{"formula": "InP", "sg": "F-43m, No. 216", "case": "vacant In site at the In-core 30° Shockley partial dislocation, Burgers vector 1/6⟨112⟩, line along ⟨110⟩, glide plane (111), core structure: glide set, with its core atoms paired along the line, one defect per 16.7 Å of line", "xc": "r²SCAN", "remark": "not checked against measurements; a neighbour fills the vacancy at the core or in the bulk", "(+3/+1) transition level above the bulk valence band maximum for the defect in bulk material [eV]": 0.07, "(+1/-3) transition level above the bulk valence band maximum for the defect in bulk material [eV]": 0.80}
{"formula": "SiC", "sg": "P63mc, No. 186", "case": "magnesium on the silicon sublattice at the Si core of a basal 30° Shockley partial, 4H polytype, Burgers vector 1/3⟨1-100⟩, line along ⟨11-20⟩, glide plane (0001), core structure: glide set, with its core atoms paired along the line, one defect per 12.3 Å of line", "xc": "r²SCAN", "remark": "not checked against measurements", "charge transition level ε(0/-2) at the dislocation core, relative to the bulk VBM [eV]": 1.57, "(+1/0) transition level above the bulk valence band maximum for the defect in bulk material [eV]": 0.06, "(0/-1) transition level above the bulk valence band maximum for the defect in bulk material [eV]": 0.43, "(-1/-2) transition level above the bulk valence band maximum for the defect in bulk material [eV]": 0.89}